Relaxed structures from a DFT study of these cases:
- a 2-atom Zn cluster on bare ZrN(100)
- a single Zn adatom on bare ZrN(100)
- a 3-atom Zn cluster on bare ZrN(100)
- a 4-atom Zn cluster on bare ZrN(100)
- a 5-atom Zn cluster on bare ZrN(100)
- a 6-atom Zn cluster on bare ZrN(100)

They can include metastable forms and reference structures, such as a clean host or a free molecule. Learned potentials proposed many of the starting structures, and made any amorphous part.

A slab (N52Zn5Zr52), relaxed in PBEsol with the first 52 atoms held:
109
Lattice="11.6696 0 0 0 11.6696 0 0 0 25.4" pbc="T T F"
N 0 0 2
Zr 2.244 0.449 2
N 4.488 0.898 2
Zr 6.732 1.346 2
N 8.977 1.795 2
Zr 11.221 2.244 2
N 1.795 2.693 2
Zr 4.04 3.142 2
N 6.284 3.591 2
Zr 8.528 4.04 2
N 10.772 4.488 2
Zr 1.346 4.937 2
N 3.591 5.386 2
Zr 5.835 5.835 2
N 8.079 6.284 2
Zr 10.323 6.732 2
N 0.898 7.181 2
Zr 3.142 7.63 2
N 5.386 8.079 2
Zr 7.63 8.528 2
N 9.874 8.977 2
Zr 0.449 9.425 2
N 2.693 9.874 2
Zr 4.937 10.323 2
N 7.181 10.772 2
Zr 9.425 11.221 2
Zr 0 0 4.289
N 2.244 0.449 4.289
Zr 4.488 0.898 4.289
N 6.732 1.346 4.289
Zr 8.977 1.795 4.289
N 11.221 2.244 4.289
Zr 1.795 2.693 4.289
N 4.04 3.142 4.289
Zr 6.284 3.591 4.289
N 8.528 4.04 4.289
Zr 10.772 4.488 4.289
N 1.346 4.937 4.289
Zr 3.591 5.386 4.289
N 5.835 5.835 4.289
Zr 8.079 6.284 4.289
N 10.323 6.732 4.289
Zr 0.898 7.181 4.289
N 3.142 7.63 4.289
Zr 5.386 8.079 4.289
N 7.63 8.528 4.289
Zr 9.874 8.977 4.289
N 0.449 9.425 4.289
Zr 2.693 9.874 4.289
N 4.937 10.323 4.289
Zr 7.181 10.772 4.289
N 9.425 11.221 4.289
Zr 2.243 0.454 6.556
N 4.488 0.901 6.583
Zr 6.73 1.345 6.555
N 8.976 1.796 6.584
Zr 11.224 2.249 6.554
N 1.8 2.702 6.587
Zr 4.042 3.152 6.558
N 6.283 3.59 6.622
Zr 8.524 4.047 6.553
N 10.775 4.489 6.618
Zr 1.352 4.947 6.558
N 3.594 5.39 6.637
Zr 5.831 5.843 6.569
N 8.078 6.281 6.551
Zr 10.319 6.735 6.564
N 0.894 7.181 6.63
Zr 3.14 7.623 6.554
N 5.383 8.082 6.619
Zr 7.634 8.517 6.577
N 9.875 8.976 6.616
Zr 0.441 9.419 6.555
N 2.689 9.869 6.588
Zr 4.939 10.318 6.555
N 7.183 10.764 6.611
Zr 9.425 11.21 6.555
N 11.668 11.667 6.58
Zr 0.002 0.008 8.731
Zr 4.483 0.897 8.734
Zr 8.98 1.791 8.733
Zr 1.797 2.693 8.738
N 5.869 5.825 8.729
N 10.317 6.718 8.733
Zr 2.682 9.887 8.734
N 4.031 3.132 8.846
Zr 6.29 3.574 8.812
N 8.545 3.99 8.811
Zr 10.774 4.475 8.799
Zr 3.587 5.389 8.842
Zr 8.093 6.236 8.774
Zr 0.897 7.188 8.821
N 3.115 7.652 8.845
Zr 5.351 8.098 8.833
N 7.626 8.528 8.78
Zr 9.889 8.992 8.837
N 0.453 9.451 8.843
Zr 7.177 10.794 8.775
N 2.244 0.456 8.881
N 6.731 1.343 8.892
N 11.223 2.246 8.884
N 1.363 4.934 8.864
N 4.924 10.329 8.866
N 9.431 11.224 8.866
Zn 5.709 5.954 10.887
Zn 10.209 6.86 10.91
Zn 7.67 8.126 10.897
Zn 8.079 5.519 11.561
Zn 8.75 7.318 13.091

A slab (N52Zn6Zr52), relaxed in r2SCAN+rVV10 with the first 52 atoms held:
110
Lattice="11.6696 0 0 0 11.6696 0 0 0 25.4" pbc="T T F"
N 0 0 2
Zr 2.244 0.449 2
N 4.488 0.898 2
Zr 6.732 1.346 2
N 8.977 1.795 2
Zr 11.221 2.244 2
N 1.795 2.693 2
Zr 4.04 3.142 2
N 6.284 3.591 2
Zr 8.528 4.04 2
N 10.772 4.488 2
Zr 1.346 4.937 2
N 3.591 5.386 2
Zr 5.835 5.835 2
N 8.079 6.284 2
Zr 10.323 6.732 2
N 0.898 7.181 2
Zr 3.142 7.63 2
N 5.386 8.079 2
Zr 7.63 8.528 2
N 9.874 8.977 2
Zr 0.449 9.425 2
N 2.693 9.874 2
Zr 4.937 10.323 2
N 7.181 10.772 2
Zr 9.425 11.221 2
Zr 0 0 4.289
N 2.244 0.449 4.289
Zr 4.488 0.898 4.289
N 6.732 1.346 4.289
Zr 8.977 1.795 4.289
N 11.221 2.244 4.289
Zr 1.795 2.693 4.289
N 4.04 3.142 4.289
Zr 6.284 3.591 4.289
N 8.528 4.04 4.289
Zr 10.772 4.488 4.289
N 1.346 4.937 4.289
Zr 3.591 5.386 4.289
N 5.835 5.835 4.289
Zr 8.079 6.284 4.289
N 10.323 6.732 4.289
Zr 0.898 7.181 4.289
N 3.142 7.63 4.289
Zr 5.386 8.079 4.289
N 7.63 8.528 4.289
Zr 9.874 8.977 4.289
N 0.449 9.425 4.289
Zr 2.693 9.874 4.289
N 4.937 10.323 4.289
Zr 7.181 10.772 4.289
N 9.425 11.221 4.289
Zr 2.231 0.434 6.567
N 4.489 0.896 6.569
Zr 6.757 1.351 6.597
Zr 11.208 2.235 6.598
N 1.793 2.693 6.613
Zr 4.052 3.152 6.574
Zr 8.533 4.028 6.59
Zr 1.349 4.941 6.567
Zr 5.837 5.833 6.581
N 8.076 6.281 6.626
Zr 10.322 6.724 6.583
N 0.9 7.182 6.626
Zr 3.145 7.635 6.581
Zr 7.62 8.535 6.587
N 9.87 8.981 6.621
Zr 0.449 9.432 6.577
Zr 4.937 10.315 6.585
Zr 9.415 11.228 6.587
N 8.985 1.794 6.688
N 6.293 3.592 6.657
N 10.775 4.482 6.664
N 3.594 5.391 6.659
N 5.383 8.079 6.661
N 2.692 9.872 6.652
N 7.18 10.774 6.662
N 11.661 11.667 6.658
N 2.235 0.447 8.733
Zr 4.47 0.911 8.763
N 6.742 1.362 8.823
N 11.258 2.255 8.781
Zr 1.806 2.7 8.841
N 4.048 3.161 8.769
N 1.354 4.97 8.822
Zr 8.088 6.286 8.789
Zr 0.892 7.188 8.787
Zr 9.862 8.968 8.784
N 4.922 10.336 8.778
Zr 8.993 1.79 8.937
Zr 6.297 3.602 8.892
N 8.531 4.048 8.89
Zr 10.795 4.493 8.874
Zr 3.585 5.389 8.863
N 5.844 5.85 8.899
N 10.326 6.726 8.924
N 3.132 7.618 8.899
Zr 5.384 8.073 8.855
N 7.629 8.526 8.905
N 0.439 9.414 8.899
Zr 2.687 9.861 8.899
Zr 7.163 10.775 8.909
N 9.414 11.193 8.874
Zr 11.658 11.64 8.904
Zn 2.383 0.578 10.882
Zn 4.119 2.887 10.941
Zn 6.182 1.243 11
Zn 11.379 2.076 10.964
Zn 4.711 10.737 10.986
Zn 1.736 3.47 11.529

A slab (N52Zn6Zr52), relaxed in r2SCAN+rVV10 with the first 52 atoms held:
110
Lattice="11.6696 0 0 0 11.6696 0 0 0 25.4" pbc="T T F"
N 0 0 2
Zr 2.244 0.449 2
N 4.488 0.898 2
Zr 6.732 1.346 2
N 8.977 1.795 2
Zr 11.221 2.244 2
N 1.795 2.693 2
Zr 4.04 3.142 2
N 6.284 3.591 2
Zr 8.528 4.04 2
N 10.772 4.488 2
Zr 1.346 4.937 2
N 3.591 5.386 2
Zr 5.835 5.835 2
N 8.079 6.284 2
Zr 10.323 6.732 2
N 0.898 7.181 2
Zr 3.142 7.63 2
N 5.386 8.079 2
Zr 7.63 8.528 2
N 9.874 8.977 2
Zr 0.449 9.425 2
N 2.693 9.874 2
Zr 4.937 10.323 2
N 7.181 10.772 2
Zr 9.425 11.221 2
Zr 0 0 4.289
N 2.244 0.449 4.289
Zr 4.488 0.898 4.289
N 6.732 1.346 4.289
Zr 8.977 1.795 4.289
N 11.221 2.244 4.289
Zr 1.795 2.693 4.289
N 4.04 3.142 4.289
Zr 6.284 3.591 4.289
N 8.528 4.04 4.289
Zr 10.772 4.488 4.289
N 1.346 4.937 4.289
Zr 3.591 5.386 4.289
N 5.835 5.835 4.289
Zr 8.079 6.284 4.289
N 10.323 6.732 4.289
Zr 0.898 7.181 4.289
N 3.142 7.63 4.289
Zr 5.386 8.079 4.289
N 7.63 8.528 4.289
Zr 9.874 8.977 4.289
N 0.449 9.425 4.289
Zr 2.693 9.874 4.289
N 4.937 10.323 4.289
Zr 7.181 10.772 4.289
N 9.425 11.221 4.289
Zr 2.238 0.454 6.571
N 4.49 0.904 6.615
Zr 6.738 1.356 6.575
Zr 11.221 2.24 6.587
Zr 4.043 3.15 6.579
Zr 8.521 4.041 6.587
N 10.772 4.487 6.596
Zr 1.348 4.94 6.583
Zr 5.831 5.827 6.575
Zr 10.326 6.731 6.585
Zr 3.134 7.623 6.571
N 5.382 8.073 6.614
Zr 7.635 8.521 6.573
Zr 0.444 9.425 6.574
N 2.688 9.875 6.614
Zr 4.938 10.325 6.575
N 7.189 10.773 6.614
Zr 9.432 11.219 6.575
N 11.668 0.005 6.656
N 8.98 1.795 6.661
N 1.796 2.696 6.658
N 6.29 3.594 6.663
N 3.584 5.384 6.661
N 8.078 6.28 6.653
N 0.895 7.182 6.654
N 9.875 8.971 6.662
N 1.335 4.92 8.746
N 10.317 6.717 8.741
Zr 4.499 0.891 8.774
N 11.214 2.273 8.757
N 8.565 4.039 8.753
Zr 5.376 8.089 8.771
Zr 2.703 9.884 8.772
Zr 7.174 10.762 8.772
N 2.271 0.442 8.863
N 6.731 1.327 8.876
Zr 8.964 1.772 8.89
Zr 1.823 2.674 8.88
N 4.055 3.134 8.898
Zr 6.275 3.593 8.89
Zr 10.777 4.485 8.869
Zr 3.59 5.396 8.876
N 5.807 5.853 8.876
Zr 8.042 6.303 8.886
Zr 0.914 7.207 8.908
N 3.147 7.655 8.867
N 7.61 8.531 8.88
Zr 9.869 8.98 8.871
N 0.46 9.442 8.884
N 4.937 10.326 8.911
N 9.412 11.197 8.876
Zr 0.009 11.656 8.88
Zn 10.338 6.696 10.908
Zn 11.309 1.988 10.954
Zn 8.345 4.089 10.952
Zn 1.318 5.087 10.961
Zn 10.696 4.206 11.799
Zn 11.659 6.082 12.989

A slab (N52Zn6Zr52), relaxed in r2SCAN+rVV10 with the first 52 atoms held:
110
Lattice="11.6696 0 0 0 11.6696 0 0 0 25.4" pbc="T T F"
N 0 0 2
Zr 2.244 0.449 2
N 4.488 0.898 2
Zr 6.732 1.346 2
N 8.977 1.795 2
Zr 11.221 2.244 2
N 1.795 2.693 2
Zr 4.04 3.142 2
N 6.284 3.591 2
Zr 8.528 4.04 2
N 10.772 4.488 2
Zr 1.346 4.937 2
N 3.591 5.386 2
Zr 5.835 5.835 2
N 8.079 6.284 2
Zr 10.323 6.732 2
N 0.898 7.181 2
Zr 3.142 7.63 2
N 5.386 8.079 2
Zr 7.63 8.528 2
N 9.874 8.977 2
Zr 0.449 9.425 2
N 2.693 9.874 2
Zr 4.937 10.323 2
N 7.181 10.772 2
Zr 9.425 11.221 2
Zr 0 0 4.289
N 2.244 0.449 4.289
Zr 4.488 0.898 4.289
N 6.732 1.346 4.289
Zr 8.977 1.795 4.289
N 11.221 2.244 4.289
Zr 1.795 2.693 4.289
N 4.04 3.142 4.289
Zr 6.284 3.591 4.289
N 8.528 4.04 4.289
Zr 10.772 4.488 4.289
N 1.346 4.937 4.289
Zr 3.591 5.386 4.289
N 5.835 5.835 4.289
Zr 8.079 6.284 4.289
N 10.323 6.732 4.289
Zr 0.898 7.181 4.289
N 3.142 7.63 4.289
Zr 5.386 8.079 4.289
N 7.63 8.528 4.289
Zr 9.874 8.977 4.289
N 0.449 9.425 4.289
Zr 2.693 9.874 4.289
N 4.937 10.323 4.289
Zr 7.181 10.772 4.289
N 9.425 11.221 4.289
Zr 2.244 0.446 6.576
Zr 6.739 1.347 6.586
N 8.975 1.794 6.638
Zr 11.219 2.237 6.571
N 1.798 2.692 6.625
Zr 4.052 3.132 6.577
Zr 8.527 4.029 6.577
N 10.771 4.488 6.609
Zr 1.349 4.941 6.577
N 3.592 5.382 6.618
Zr 5.835 5.828 6.585
N 8.08 6.284 6.625
Zr 10.325 6.743 6.578
N 0.901 7.19 6.614
Zr 3.144 7.635 6.576
N 5.386 8.082 6.645
Zr 7.626 8.53 6.565
Zr 0.446 9.434 6.584
Zr 4.936 10.327 6.589
N 7.18 10.772 6.628
Zr 9.426 11.225 6.589
N 11.666 0.001 6.661
N 4.49 0.899 6.656
N 6.288 3.58 6.667
N 9.87 8.984 6.663
N 2.694 9.874 6.654
N 6.714 1.324 8.785
Zr 1.792 2.703 8.783
Zr 10.783 4.505 8.771
Zr 3.589 5.381 8.78
Zr 8.086 6.275 8.784
Zr 0.898 7.179 8.777
Zr 5.388 8.039 8.85
N 7.634 8.491 8.82
N 4.928 10.33 8.775
N 9.4 11.212 8.76
Zr 0.013 0.01 8.882
N 2.221 0.451 8.883
Zr 4.469 0.907 8.9
Zr 9.024 1.832 8.878
N 11.242 2.278 8.868
N 4.033 3.157 8.87
Zr 6.289 3.592 8.875
N 8.553 4.063 8.869
N 1.355 4.941 8.914
N 5.841 5.823 8.935
N 10.321 6.742 8.922
N 3.126 7.607 8.87
Zr 9.868 8.972 8.862
N 0.46 9.421 8.893
Zr 2.672 9.861 8.852
Zr 7.175 10.757 8.885
Zn 4.929 10.146 10.914
Zn 9.491 11.421 10.943
Zn 7.271 1.445 11.04
Zn 7.444 10.312 11.701
Zn 5.019 0.869 11.782
Zn 5.583 10.678 13.313

A slab (N52Zn6Zr52), relaxed in r2SCAN+rVV10 with the first 52 atoms held:
110
Lattice="11.6696 0 0 0 11.6696 0 0 0 25.4" pbc="T T F"
N 0 0 2
Zr 2.244 0.449 2
N 4.488 0.898 2
Zr 6.732 1.346 2
N 8.977 1.795 2
Zr 11.221 2.244 2
N 1.795 2.693 2
Zr 4.04 3.142 2
N 6.284 3.591 2
Zr 8.528 4.04 2
N 10.772 4.488 2
Zr 1.346 4.937 2
N 3.591 5.386 2
Zr 5.835 5.835 2
N 8.079 6.284 2
Zr 10.323 6.732 2
N 0.898 7.181 2
Zr 3.142 7.63 2
N 5.386 8.079 2
Zr 7.63 8.528 2
N 9.874 8.977 2
Zr 0.449 9.425 2
N 2.693 9.874 2
Zr 4.937 10.323 2
N 7.181 10.772 2
Zr 9.425 11.221 2
Zr 0 0 4.289
N 2.244 0.449 4.289
Zr 4.488 0.898 4.289
N 6.732 1.346 4.289
Zr 8.977 1.795 4.289
N 11.221 2.244 4.289
Zr 1.795 2.693 4.289
N 4.04 3.142 4.289
Zr 6.284 3.591 4.289
N 8.528 4.04 4.289
Zr 10.772 4.488 4.289
N 1.346 4.937 4.289
Zr 3.591 5.386 4.289
N 5.835 5.835 4.289
Zr 8.079 6.284 4.289
N 10.323 6.732 4.289
Zr 0.898 7.181 4.289
N 3.142 7.63 4.289
Zr 5.386 8.079 4.289
N 7.63 8.528 4.289
Zr 9.874 8.977 4.289
N 0.449 9.425 4.289
Zr 2.693 9.874 4.289
N 4.937 10.323 4.289
Zr 7.181 10.772 4.289
N 9.425 11.221 4.289
Zr 2.232 0.441 6.571
N 4.486 0.895 6.619
Zr 6.745 1.335 6.576
Zr 11.211 2.244 6.584
N 1.789 2.698 6.618
Zr 4.04 3.145 6.575
N 6.287 3.587 6.621
Zr 8.532 4.043 6.582
Zr 1.337 4.956 6.576
N 3.594 5.392 6.622
Zr 5.846 5.845 6.57
Zr 10.32 6.73 6.569
Zr 3.14 7.637 6.575
Zr 7.626 8.522 6.591
N 9.875 8.972 6.615
Zr 0.455 9.419 6.59
Zr 4.935 10.317 6.578
Zr 9.428 11.223 6.585
N 0 -0.001 6.667
N 8.979 1.791 6.666
N 10.77 4.49 6.668
N 8.082 6.281 6.652
N 0.896 7.184 6.652
N 5.388 8.08 6.667
N 2.689 9.875 6.665
N 7.18 10.767 6.67
N 9.431 11.181 8.743
Zr 4.478 0.908 8.779
Zr 1.796 2.708 8.78
Zr 6.277 3.581 8.785
Zr 3.596 5.38 8.785
N 10.328 6.731 8.763
N 7.66 8.515 8.768
N 0.424 9.407 8.766
Zr 0.024 0.027 8.909
N 2.249 0.483 8.869
N 6.711 1.349 8.882
Zr 8.978 1.809 8.891
N 11.234 2.266 8.891
N 4.038 3.147 8.924
N 8.518 4.013 8.896
Zr 10.769 4.514 8.874
N 1.364 4.932 8.884
N 5.825 5.816 8.874
Zr 8.067 6.249 8.924
Zr 0.92 7.161 8.926
N 3.163 7.624 8.887
Zr 5.373 8.079 8.89
Zr 9.879 8.946 8.857
Zr 2.704 9.885 8.887
N 4.91 10.342 8.886
Zr 7.149 10.783 8.911
Zn 7.525 8.559 10.929
Zn 0.515 9.526 10.924
Zn 9.422 11.274 10.887
Zn 9.125 6.652 11.607
Zn 11.497 7.158 11.635
Zn 9.844 9.065 11.892

A slab (N52Zn6Zr52), relaxed in r2SCAN+rVV10 with the first 52 atoms held:
110
Lattice="11.6696 0 0 0 11.6696 0 0 0 25.4" pbc="T T F"
N 0 0 2
Zr 2.244 0.449 2
N 4.488 0.898 2
Zr 6.732 1.346 2
N 8.977 1.795 2
Zr 11.221 2.244 2
N 1.795 2.693 2
Zr 4.04 3.142 2
N 6.284 3.591 2
Zr 8.528 4.04 2
N 10.772 4.488 2
Zr 1.346 4.937 2
N 3.591 5.386 2
Zr 5.835 5.835 2
N 8.079 6.284 2
Zr 10.323 6.732 2
N 0.898 7.181 2
Zr 3.142 7.63 2
N 5.386 8.079 2
Zr 7.63 8.528 2
N 9.874 8.977 2
Zr 0.449 9.425 2
N 2.693 9.874 2
Zr 4.937 10.323 2
N 7.181 10.772 2
Zr 9.425 11.221 2
Zr 0 0 4.289
N 2.244 0.449 4.289
Zr 4.488 0.898 4.289
N 6.732 1.346 4.289
Zr 8.977 1.795 4.289
N 11.221 2.244 4.289
Zr 1.795 2.693 4.289
N 4.04 3.142 4.289
Zr 6.284 3.591 4.289
N 8.528 4.04 4.289
Zr 10.772 4.488 4.289
N 1.346 4.937 4.289
Zr 3.591 5.386 4.289
N 5.835 5.835 4.289
Zr 8.079 6.284 4.289
N 10.323 6.732 4.289
Zr 0.898 7.181 4.289
N 3.142 7.63 4.289
Zr 5.386 8.079 4.289
N 7.63 8.528 4.289
Zr 9.874 8.977 4.289
N 0.449 9.425 4.289
Zr 2.693 9.874 4.289
N 4.937 10.323 4.289
Zr 7.181 10.772 4.289
N 9.425 11.221 4.289
Zr 2.229 0.464 6.565
N 4.489 0.897 6.569
Zr 6.737 1.346 6.585
Zr 11.224 2.244 6.579
Zr 4.037 3.16 6.594
Zr 8.517 4.031 6.59
N 10.772 4.487 6.63
Zr 1.353 4.944 6.589
Zr 5.829 5.826 6.588
N 8.078 6.282 6.625
Zr 10.333 6.736 6.59
Zr 3.146 7.616 6.595
Zr 7.624 8.529 6.577
N 9.872 8.979 6.638
Zr 0.445 9.427 6.574
N 2.694 9.874 6.585
Zr 4.955 10.308 6.562
Zr 9.423 11.223 6.583
N 11.663 0.002 6.663
N 8.978 1.793 6.66
N 1.794 2.705 6.662
N 6.281 3.589 6.67
N 3.591 5.39 6.693
N 0.901 7.184 6.67
N 5.386 8.067 6.66
N 7.187 10.772 6.659
N 4.947 10.31 8.737
N 2.223 0.463 8.751
Zr 4.469 0.876 8.771
N 6.727 1.33 8.803
Zr 8.984 1.796 8.845
N 4.022 3.141 8.819
Zr 10.769 4.504 8.796
Zr 8.084 6.269 8.793
N 3.144 7.649 8.801
Zr 9.864 8.972 8.81
N 0.43 9.439 8.826
Zr 2.701 9.895 8.793
N 11.206 2.254 8.903
Zr 1.783 2.7 8.905
Zr 6.272 3.56 8.918
N 8.528 4.038 8.918
N 1.336 4.947 8.89
Zr 3.592 5.393 8.92
N 5.854 5.822 8.883
N 10.327 6.734 8.932
Zr 0.903 7.22 8.903
Zr 5.406 8.07 8.911
N 7.641 8.519 8.906
Zr 7.184 10.771 8.908
N 9.431 11.216 8.899
Zr 0.003 11.662 8.893
Zn 2.473 0.423 10.909
Zn 4.742 10.431 10.885
Zn 6.192 1.073 11.043
Zn 4.063 2.594 11.015
Zn 3.262 8.042 10.987
Zn 1.358 9.756 11.267

A slab (N52Zn6Zr52), relaxed in r2SCAN+rVV10 with the first 52 atoms held:
110
Lattice="11.6696 0 0 0 11.6696 0 0 0 25.4" pbc="T T F"
N 0 0 2
Zr 2.244 0.449 2
N 4.488 0.898 2
Zr 6.732 1.346 2
N 8.977 1.795 2
Zr 11.221 2.244 2
N 1.795 2.693 2
Zr 4.04 3.142 2
N 6.284 3.591 2
Zr 8.528 4.04 2
N 10.772 4.488 2
Zr 1.346 4.937 2
N 3.591 5.386 2
Zr 5.835 5.835 2
N 8.079 6.284 2
Zr 10.323 6.732 2
N 0.898 7.181 2
Zr 3.142 7.63 2
N 5.386 8.079 2
Zr 7.63 8.528 2
N 9.874 8.977 2
Zr 0.449 9.425 2
N 2.693 9.874 2
Zr 4.937 10.323 2
N 7.181 10.772 2
Zr 9.425 11.221 2
Zr 0 0 4.289
N 2.244 0.449 4.289
Zr 4.488 0.898 4.289
N 6.732 1.346 4.289
Zr 8.977 1.795 4.289
N 11.221 2.244 4.289
Zr 1.795 2.693 4.289
N 4.04 3.142 4.289
Zr 6.284 3.591 4.289
N 8.528 4.04 4.289
Zr 10.772 4.488 4.289
N 1.346 4.937 4.289
Zr 3.591 5.386 4.289
N 5.835 5.835 4.289
Zr 8.079 6.284 4.289
N 10.323 6.732 4.289
Zr 0.898 7.181 4.289
N 3.142 7.63 4.289
Zr 5.386 8.079 4.289
N 7.63 8.528 4.289
Zr 9.874 8.977 4.289
N 0.449 9.425 4.289
Zr 2.693 9.874 4.289
N 4.937 10.323 4.289
Zr 7.181 10.772 4.289
N 9.425 11.221 4.289
Zr 2.245 0.457 6.576
Zr 6.73 1.347 6.586
N 8.976 1.796 6.599
Zr 11.22 2.239 6.583
Zr 4.037 3.132 6.577
Zr 8.53 4.043 6.586
Zr 1.337 4.928 6.574
N 3.59 5.378 6.619
Zr 5.845 5.825 6.572
Zr 10.313 6.736 6.575
N 0.89 7.185 6.62
Zr 3.142 7.628 6.577
N 5.391 8.077 6.619
Zr 7.638 8.524 6.578
Zr 0.439 9.438 6.57
N 2.695 9.879 6.621
Zr 4.945 10.333 6.57
Zr 9.426 11.224 6.583
N 0.003 0.001 6.669
N 4.494 0.899 6.669
N 1.79 2.692 6.67
N 6.281 3.589 6.674
N 10.77 4.492 6.667
N 8.081 6.278 6.668
N 9.872 8.983 6.668
N 7.181 10.77 6.668
N 11.199 2.256 8.739
N 9.414 11.238 8.739
N 6.768 1.355 8.751
N 8.525 4.001 8.752
Zr 3.579 5.392 8.781
Zr 0.906 7.192 8.78
Zr 5.378 8.067 8.781
Zr 2.703 9.865 8.781
N 2.264 0.435 8.889
Zr 4.48 0.889 8.901
Zr 8.976 1.796 8.881
Zr 1.797 2.694 8.892
N 4.018 3.154 8.889
Zr 6.262 3.6 8.909
Zr 10.787 4.521 8.903
N 1.347 4.958 8.886
N 5.811 5.835 8.874
Zr 8.08 6.295 8.902
N 10.341 6.761 8.879
N 3.142 7.629 8.929
N 7.618 8.511 8.9
Zr 9.88 8.977 8.889
N 0.472 9.424 8.873
N 4.931 10.294 8.864
Zr 7.163 10.741 8.902
Zr 0.024 11.659 8.932
Zn 11.222 2.194 10.933
Zn 9.488 11.247 10.935
Zn 6.535 1.227 10.958
Zn 8.55 4.266 10.958
Zn 8.746 1.947 11.791
Zn 10.525 0.777 12.948

A slab (N52Zn6Zr52), relaxed in RPBE with the first 52 atoms held:
110
Lattice="11.6696 0 0 0 11.6696 0 0 0 25.4" pbc="T T F"
N 0 0 2
Zr 2.244 0.449 2
N 4.488 0.898 2
Zr 6.732 1.346 2
N 8.977 1.795 2
Zr 11.221 2.244 2
N 1.795 2.693 2
Zr 4.04 3.142 2
N 6.284 3.591 2
Zr 8.528 4.04 2
N 10.772 4.488 2
Zr 1.346 4.937 2
N 3.591 5.386 2
Zr 5.835 5.835 2
N 8.079 6.284 2
Zr 10.323 6.732 2
N 0.898 7.181 2
Zr 3.142 7.63 2
N 5.386 8.079 2
Zr 7.63 8.528 2
N 9.874 8.977 2
Zr 0.449 9.425 2
N 2.693 9.874 2
Zr 4.937 10.323 2
N 7.181 10.772 2
Zr 9.425 11.221 2
Zr 0 0 4.289
N 2.244 0.449 4.289
Zr 4.488 0.898 4.289
N 6.732 1.346 4.289
Zr 8.977 1.795 4.289
N 11.221 2.244 4.289
Zr 1.795 2.693 4.289
N 4.04 3.142 4.289
Zr 6.284 3.591 4.289
N 8.528 4.04 4.289
Zr 10.772 4.488 4.289
N 1.346 4.937 4.289
Zr 3.591 5.386 4.289
N 5.835 5.835 4.289
Zr 8.079 6.284 4.289
N 10.323 6.732 4.289
Zr 0.898 7.181 4.289
N 3.142 7.63 4.289
Zr 5.386 8.079 4.289
N 7.63 8.528 4.289
Zr 9.874 8.977 4.289
N 0.449 9.425 4.289
Zr 2.693 9.874 4.289
N 4.937 10.323 4.289
Zr 7.181 10.772 4.289
N 9.425 11.221 4.289
Zr 2.235 0.443 6.612
N 4.486 0.897 6.642
Zr 6.742 1.339 6.617
Zr 11.214 2.243 6.624
N 1.791 2.697 6.64
Zr 4.04 3.146 6.613
N 6.286 3.59 6.645
Zr 8.53 4.044 6.625
Zr 1.34 4.954 6.618
N 3.594 5.393 6.646
Zr 5.844 5.844 6.615
Zr 10.32 6.735 6.612
Zr 3.139 7.636 6.619
Zr 7.629 8.524 6.631
Zr 0.451 9.42 6.63
Zr 4.935 10.319 6.62
Zr 9.427 11.22 6.627
N 8.978 1.791 6.679
N 10.771 4.492 6.677
N 8.082 6.285 6.678
N 0.894 7.184 6.678
N 5.389 8.081 6.686
N 9.874 8.973 6.667
N 2.688 9.874 6.684
N 7.182 10.768 6.69
N 11.668 11.666 6.689
Zr 4.481 0.907 8.831
Zr 1.795 2.704 8.83
Zr 6.281 3.587 8.838
Zr 3.594 5.384 8.838
N 9.429 11.196 8.84
Zr 0.016 0.02 8.945
N 2.25 0.479 8.949
Zr 8.976 1.811 8.925
Zr 10.772 4.499 8.897
N 10.326 6.731 8.861
Zr 5.373 8.08 8.929
N 7.654 8.519 8.859
Zr 9.876 8.964 8.928
N 0.428 9.409 8.858
Zr 2.702 9.884 8.927
Zr 7.157 10.783 8.944
N 6.712 1.352 8.964
N 11.235 2.262 8.973
N 4.04 3.147 8.997
N 8.522 4.019 8.984
N 1.36 4.929 8.969
N 5.826 5.82 8.961
Zr 8.072 6.261 8.96
Zr 0.911 7.166 8.96
N 3.159 7.625 8.974
N 4.912 10.342 8.968
Zn 7.362 8.614 11.231
Zn 0.644 9.634 11.226
Zn 9.371 11.476 11.191
Zn 9.062 6.569 11.815
Zn 11.566 7.091 11.822
Zn 9.839 9.111 12.091
